Computed values

sX-LDA predicts that bismuth selenide (C2/m, No. 12) has a computed direct band gap of 0.820 eV. In experiments on Bi2Se3 (tetradymite, R-3m), the band gap is 0.27 eV (298 K).
r²SCANh predicts that ordered Tl2CTe2.5Se0.5 (C2, No. 5) has a computed direct band gap of 1.413 eV.
HSE gives Ba4Si2N4Br2ICl (P1) (on the lattice of Ba4C2N4Br2ICl) a computed direct band gap of 3.679 eV.
GW (G0W0 from HSE06) gives Ba2GeSe2S2 (P21/m, No. 11) (at the lattice parameters of Ba2SiSe2S2) a computed direct band gap of 3.504 eV.
CAM-B3LYP predicts that C31H19N3 (Cc, No. 9) has a computed direct band gap of 5.979 eV.
HSE predicts that AlBN2 (Pmm2) (at 8 GPa) has a computed direct band gap of 4.083 eV.
HSE predicts that MgHgS2 (C2/c) has a computed direct band gap of 3.067 eV.
GLLB-SC gives downeyite (selenium dioxide) a computed direct band gap of 6.022 eV.